Calculated properties

* Hf2SSe2Te (Pm): r²SCAN+D3(BJ) unit-cell edge length a 6.376 angstrom, lattice parameter b 3.770 angstrom, c lattice constant 6.522 angstrom, ρ 7.147 g/cc, ⟨dNN⟩ 2.631 angstrom, lattice angle β of the conventional cell 91.19 deg
* Al2NP (R-3m), Si substituting for N, 1 in 7: PBEsol unit-cell edge length a 3.251 angstrom, c lattice constant 16.64 angstrom, mean dopant-site bond length (CN = 6) 2.470 angstrom, change in average atomic volume 7.585 %
* niobium tungsten oxide (NbWO4) (P-6m2), Sb-on-W substitution (Sb_{W}), +1.5% (0001) epitaxial strain, dopant fraction 1/4: PBE+D3(BJ) unit-cell edge length a 2.935 angstrom, c lattice constant 9.812 angstrom, mean dopant-site bond length (CN = 6) 2.248 angstrom, change in average atomic volume 0.185 %
* BiSb3Te6 (Pm): PBE+D3(BJ) unit-cell edge length a 7.455 angstrom, lattice parameter b 4.298 angstrom, c lattice constant 10.32 angstrom, ρ 6.932 g/cc, ⟨dNN⟩ 3.030 angstrom, lattice angle β of the conventional cell 103.9 deg
* BiSb3SeTe5 (Cm): r²SCAN+D3(BJ) unit-cell edge length a 7.387 angstrom, lattice parameter b 4.267 angstrom, c lattice constant 20.66 angstrom
* lead zirconate titanate 50/50 (Pb2ZrTiO6) (Pm): PBEsol unit-cell edge length a 4.012 angstrom, lattice parameter b 7.941 angstrom, c lattice constant 4.264 angstrom
* intermetallic La3Ag4Sn4 (C2/m), Y-on-La substitution (Y_{La}) (6-fold site), site fraction 1/9: PBEsol unit-cell edge length a 8.663 angstrom, lattice parameter b 15.54 angstrom, c lattice constant 4.704 angstrom, mean dopant-site bond length (CN = 6) 3.223 angstrom, change in average atomic volume -0.847 %
* intermetallic GaAl (R-3m): PBEsol unit-cell edge length a 2.861 angstrom, c lattice constant 14.37 angstrom